We ran MACE-MPA-0 (machine-learned potential) on Sc$_4$Sb$_2$O (I4/mmm, #139) (remark: without LO-TO splitting) and found that its ω$_{max}$(Γ) is 472 cm-1.